crystal & system & theory & remark & result \\
\hline
GaN:Sb (P63mc, [Sb] = 1.2×10²¹ cm⁻³, 2.78% of N sites) & periodic array of neutral dopants, at the undoped r2SCAN lattice, no spin-orbit coupling & LAK on r2SCAN geometries & not checked against measurements & shift on doping of the lowest level into which the valence band edge splits -0.152 eV; spectral weight of the lowest level into which the valence band edge splits 77 %; shift on doping of the second-lowest level into which the valence band edge splits 1.183 eV; spectral weight of the second-lowest level into which the valence band edge splits 16 % \\
2H-stacked MoS$_2$ (P63/mmc) in which germanium substitutes for 2.08% of the sulfur atoms (impurity density 7.7×10²⁰ cm⁻³) & bulk layered crystal, periodic array of neutral dopants, at the undoped r2SCAN+rVV10 lattice, no spin-orbit coupling & HSE06 on r2SCAN+rVV10 geometries & not checked against measurements; the valence band edge is ill-defined & shift on doping of the lowest level into which the valence band edge splits -0.187 eV; spectral weight of the lowest level into which the valence band edge splits 58 %; shift on doping of the second-lowest level into which the valence band edge splits 0.560 eV; spectral weight of the second-lowest level into which the valence band edge splits 39 % \\
Ta_Mg-doped MgZnO$_2$ (Pmc21) at 6.25% site fraction, 1.3×10²¹ Ta/cm³ & ordered alloy, periodic array of neutral dopants, at the undoped r2SCAN lattice, site symmetry 1, no spin-orbit coupling & r²SCAN & not checked against measurements; another form is close in energy, and other methods may prefer it & shift on doping of the lowest level into which the valence band edge splits -0.210 eV; spectral weight of the lowest level into which the valence band edge splits 16 %; shift on doping of the second-lowest level into which the valence band edge splits 0.010 eV; spectral weight of the second-lowest level into which the valence band edge splits 58 % \\
GaN (P63mc) with Ca on 2.78% of the Ga sites (1.2×10²¹ cm⁻³) & periodic array of neutral dopants, at the undoped r2SCAN lattice, no spin-orbit coupling & LAK on r2SCAN geometries & not checked against measurements; its carriers are neither clearly free nor bound; the valence band edge is ill-defined & shift on doping of the lowest level into which the valence band edge splits (minority spin) -0.107 eV; spectral weight of the lowest level into which the valence band edge splits (minority spin) 48 %; shift on doping of the second-lowest level into which the valence band edge splits (minority spin) 0.166 eV; spectral weight of the second-lowest level into which the valence band edge splits (minority spin) 48 % \\